Simulation summary

amorphous SiO2 of ordinary density, built by bond switching, one H2O molecule, at one cell's bottleneck, centred 2.47 Å from the nearest atom of the undisturbed glass, closest contact H to O 1.75 Å | PBE0-D3(BJ) on r²SCAN+rVV10 geometries (remark: not checked against measurements; the glass is a bond-switching model; a lower path may be missing) | overall permeation barrier along the optimal minimum-energy path (MEP) through the glass, referenced to the isolated gas species -0.04 eV | activation energy for diffusion, from the most stable site to the top of the easiest path through the glass 0.40 eV
freestanding HfO2 membrane with (-111) faces and 5 cation layers, derived from the monoclinic P21/c polymorph, with 4 × (O replaced by NH) on each face per 44 Å² cell | r²SCAN+rVV10 (remark: the same calculation in HSE06 missed its lab check; sensitive to the arrangement of H; the k-mesh can miss a band edge) | IP (bulk VBM, average of both sides) 5.38 eV